DFT results

revPBE gives ordered CdS0.5Se0.5 (Amm2) (remark: doubtful: it includes the strain energy of another functional's geometry) a heat of formation of -0.4 eV per atom.